CuNa2LiSe2 in P-6m2, #187, +0.5% biaxial strain in the (0001) plane; PBEsol0; calculated minimum vertical band gap 2.150 eV